Simulation summary

Formula, Symmetry, System, Method, Remark, Magnetization M [μB/atom]
YFeC₂, P4/nmm, on the lattice of LuFeC2, PBEsol, -, 0.18
Hf6MnAs2, P-62m, -, r2SCAN, doubtful, 0.26
Fe₃As₂O₈, P1̄, -, PBEsol, -, 0.92
GdVO4, I41/amd, +1.5% uniaxial strain along [110], r2SCAN, -, 1.17